Computed values

HSE (33% exact exchange) defect energies in mass action predicts that GaAs:Zn ([Zn] = 10^16.3 cm⁻³, growth temperature 850 °C, anion share 0.35) has a log₁₀ of the hole density in cm⁻³ of 16.29, a log10 dopant solubility [cm^-3] of 19.91 and a chemical potential excess over saturation of -1.50 eV.

VASP (PBEsol) gives Cu2O grown in a hydrogen ambient (10^0 bar, 875 °C, anion share 1) with Ca at a doping level of 10^15 cm⁻³ (remark: hydrogen from H2 or its compound with the anion, whichever gives it the lower chemical potential) a log₁₀ of the hole density in cm⁻³ of 20.62.

VASP (PBEsol) predicts that Ga-doped Ge (10^20.55 cm⁻³) grown at 900 °C has a log₁₀ of the hole density in cm⁻³ of 20.55.

VASP (PBEsol) gives (Si, B)-codoped GaSb (10^17.6 and 10^19.2 cm⁻³, respectively) grown at 625 °C with anion share 0.5 under a hydrogen partial pressure of 10^−2 bar and post-annealed at 450 °C a log₁₀ of the hole density in cm⁻³ of 19.65, a thermal ionisation energy of the acceptor of 0.0101 eV, a log₁₀(compensating charge density/cm⁻³) of 14.55 and a chemical potential excess over saturation of 0.855 eV.

VASP (PBEsol with hybrid band edges) predicts that BP:Be ([Be] = 10^18.25 cm⁻³, growth temperature 1100 °C, anion share 1) has a log₁₀ of the hole density in cm⁻³ of 18.00, a log10 dopant solubility [cm^-3] of 18.29 and a chemical potential excess over saturation of -0.0179 eV.

HSE (33% exact exchange) defect energies in mass action predicts that a crystal of GaAs with zinc doping of 10^19.6 per cm³, thermally annealed at 475 °C following 475 °C growth at anion share 0.7 under hydrogen at 10^−1 bar has a log₁₀ of the hole density in cm⁻³ of 19.60, a log₁₀(compensating charge density/cm⁻³) of 16.18 and a chemical potential excess over saturation of 0.0851 eV.

Our DFT code (r2SCAN) gives 4H-SiC, doped with 10^20.5 cm⁻³ Al, grown at 2200 °C with anion share 1 and 10^−1 bar of hydrogen, annealed at 1200 °C (remark: hydrogen from H2 or its compound with the anion, whichever gives it the lower chemical potential) a log₁₀ of the hole density in cm⁻³ of 20.50, a thermal ionisation energy of the acceptor of 0.160 eV and a chemical potential excess over saturation of -0.153 eV.

Our DFT code (r2SCAN) gives ZnTe, doped with 10^19.3 cm⁻³ P, grown at 1000 °C with anion share 0.33 a log₁₀ of the hole density in cm⁻³ of 19.30, a thermal ionisation energy of the acceptor of 0.0447 eV, a log₁₀(compensating charge density/cm⁻³) of 13.63 and a chemical potential excess over saturation of -0.565 eV.

VASP (PBEsol with hybrid band edges) gives a solid solution of 11 mol% ZnTe in ZnSe, As-doped at a level of 10^17.3 cm⁻³, after growth at 800 °C with anion share 0.5 a log₁₀ of the hole density in cm⁻³ of 12.13, a log10 dopant solubility [cm^-3] of 16.55 and a chemical potential excess over saturation of 0.206 eV.

VASP (PBEsol) gives a crystal of MoSe2 with niobium doping of 10^20.7 per cm³, thermally annealed at 425 °C following 1100 °C growth at anion share 0.7 under hydrogen at 10^−3.5 bar a log₁₀ of the hole density in cm⁻³ of 20.70, a thermal ionisation energy of the acceptor of 0.0840 eV, a log10 dopant solubility [cm^-3] of 21.17 and a chemical potential excess over saturation of -0.343 eV.

VASP (PBEsol with hybrid band edges) predicts that GaAs incorporating 50% GaP and 10^19.25 zinc atoms per cm³, grown at 800 °C with anion share 0.45 under a hydrogen pressure of 10^−1 bar and subsequently heat-treated at 550 °C has a log₁₀ of the hole density in cm⁻³ of 19.23, a log10 dopant solubility [cm^-3] of 19.59 and a chemical potential excess over saturation of -0.110 eV.

Our DFT code (r2SCAN) gives a crystal of GaP with zinc doping of 10^19.45 per cm³, thermally annealed at 550 °C following 845 °C growth at anion share 0.75 under hydrogen at 10^0 bar a log₁₀ of the hole density in cm⁻³ of 19.45, a thermal ionisation energy of the acceptor of 0.0431 eV and a chemical potential excess over saturation of -0.171 eV.

Our DFT code (r2SCAN) gives a crystal of GaSb with zinc doping of 10^20.27 per cm³, thermally annealed at 450 °C following 700 °C growth at anion share 1 under hydrogen at 10^−1 bar a log₁₀ of the hole density in cm⁻³ of 20.27, a log₁₀(compensating charge density/cm⁻³) of 16.74, a log10 dopant solubility [cm^-3] of 20.84 and a chemical potential excess over saturation of -0.439 eV.

VASP (PBEsol with hybrid band edges) gives ZnTe:Li,S ([Li] = 10^18.85 cm⁻³, [S] = 10^20.7 cm⁻³) grown at 1000 °C with anion share 0.96 a log₁₀ of the hole density in cm⁻³ of 18.68, a log₁₀(compensating charge density/cm⁻³) of 18.06 and a chemical potential excess over saturation of -0.0170 eV.

HSE (33% exact exchange) defect energies in mass action predicts that GaSb:Be ([Be] = 10^19 cm⁻³, growth temperature 500 °C, anion share 0.6) has a log₁₀ of the hole density in cm⁻³ of 19.00, a log₁₀(compensating charge density/cm⁻³) of 12.41 and a chemical potential excess over saturation of -0.226 eV.

HSE06 defect energies with mass action gives a crystal of WSe2 with arsenic doping of 10^19.7 per cm³, thermally annealed at 425 °C following 1100 °C growth at anion share 0.15 under hydrogen at 10^−3.5 bar a log₁₀ of the hole density in cm⁻³ of 18.72 and a chemical potential excess over saturation of -0.138 eV.

VASP (PBEsol with hybrid band edges) gives a solid solution of 50 mol% ZnTe in MgTe, N-doped at a level of 10^16 cm⁻³, after growth at 1000 °C with anion share 0.3 a log₁₀ of the hole density in cm⁻³ of 15.89, a log₁₀(compensating charge density/cm⁻³) of 15.06 and a chemical potential excess over saturation of -0.348 eV.

VASP (PBEsol with hybrid band edges) gives WS2:Nb ([Nb] = 10^19.7 cm⁻³, growth temperature 900 °C, anion share 0) a log₁₀ of the hole density in cm⁻³ of 18.52, a thermal ionisation energy of the acceptor of 0.186 eV, a log10 dopant solubility [cm^-3] of 19.92 and a chemical potential excess over saturation of -0.0920 eV.

HSE (25% exact exchange in Si, 33% in Ge) defect energies in mass action gives Si, doped with 10^18.8 cm⁻³ Ga, grown at 950 °C a log₁₀ of the hole density in cm⁻³ of 18.59.

VASP (PBEsol with hybrid band edges) predicts that AlP, doped with 10^18.5 cm⁻³ Zn, grown at 1000 °C with anion share 1 (remark: an upper limit) has a log₁₀ of the hole density in cm⁻³ of 0.0000.

VASP (PBEsol with hybrid band edges) predicts that GaAs with 50% GaSb, doped with 10^16.4 cm⁻³ Ge, grown at 550 °C with anion share 0.3 has a log₁₀ of the hole density in cm⁻³ of 16.50, a log₁₀(compensating charge density/cm⁻³) of 12.11, a log10 dopant solubility [cm^-3] of 19.71 and a chemical potential excess over saturation of -0.850 eV.

VASP (PBEsol with hybrid band edges) predicts that SnSe:Na ([Na] = 10^18.92 cm⁻³, growth temperature 350 °C, anion share 0.9) has a log₁₀ of the hole density in cm⁻³ of 18.92, a log₁₀(compensating charge density/cm⁻³) of 12.96 and a chemical potential excess over saturation of -0.167 eV.

VASP (PBEsol with hybrid band edges) gives cadmium-doped CuInSe2 with a dopant concentration of 10^18 cm⁻³, grown at 600 °C with anion and copper shares of 1 and 0.8 respectively a log₁₀ of the hole density in cm⁻³ of 17.07, a log₁₀(compensating charge density/cm⁻³) of 20.41 and a chemical potential excess over saturation of -0.637 eV.

HSE06 defect energies with mass action gives WS2 with 30% MoS2, doped with 10^20.7 cm⁻³ Ta, grown at 1100 °C with anion share 0.75 and 10^−2 bar of hydrogen, annealed at 500 °C (remark: hydrogen from H2 or its compound with the anion, whichever gives it the lower chemical potential) a log₁₀ of the hole density in cm⁻³ of 20.70 and a chemical potential excess over saturation of -0.0444 eV.